HSE12s predicts that a (001) thin film of HfNb2Ge (about 8 Å thick (on the ordered crystal's own axes), with Ta for the outermost Nb) has a calculated bandgap energy of 0.0 eV.
BEEF-vdW gives a (110) slab of HfZr3CN3 (space group P4mm, tetragonal) (11.4 Å film) a calculated bandgap energy of 0.0 eV.
r²SCAN+rVV10 gives the (001) surface of MgHf2S4 (space group C2/m) (11.0 Å film) a calculated bandgap energy of 0.0 eV.
DFT-r2SCAN gives a (311) slab of Cu3Au-type TiPt3 (3.5 Å film) a calculated bandgap energy of 0.0 eV.
DFT-PBEsol predicts that a (100) slab of Mg4Zr5 (space group I4/mmm, tetragonal) (18.8 Å film) has a calculated bandgap energy of 0.0 eV.
DFT-HSE06 predicts that MgRh2Si (space group Cmcm, orthorhombic) has a calculated bandgap energy of 0.0 eV.
rev-vdW-DF2 gives a (100) slab of PtPd4Bi (space group C2/m, monoclinic) (9.3 Å film) a calculated bandgap energy of 0.0 eV.
HSE12s predicts that the (100) surface of Zn4STe3 (space group I-42m) (14.7 Å film) (remark: doubtful: differences from other cells or methods may come from unequal k-meshes, smearings or other settings) has a calculated bandgap energy of 1.6 eV.